| Crystal | Space group | Functional | Result |
|---|---|---|---|
| orthorhombic LaGaO3 | - | PBEsol | average distance between Ga and its 6 nearest neighbours 1.983 angstrom |
| Sc2InAlGa2N6 | Pm, No. 6 | HSE06 | average distance between Ga and its 6 nearest neighbours 2.146 angstrom; average distance between Al and its 6 nearest neighbours 2.108 angstrom |
| AlGa11 | Cm, No. 8 | r²SCAN | average distance between Ga and its 6 nearest neighbours 2.629 angstrom; average distance between Al and its 6 nearest neighbours 2.612 angstrom |
| ZrNbAl2Ga2 | Imm2, No. 44 | r²SCAN | average distance between Ga and its 6 nearest neighbours 2.582 angstrom |